Calculated properties

1. wurtzite CdS in P63mc, Sn on S's site: DD-RSH-CAM (remark: this charge state isn't settled) shortest Sn–Cd separation, defect charge 0 2.75 Å, displacement of Sn from the lattice site in charge state 0 0.05 Å, shortest Sn–Cd separation, defect charge -1 2.68 Å, displacement of Sn from the lattice site in charge state -1 0.07 Å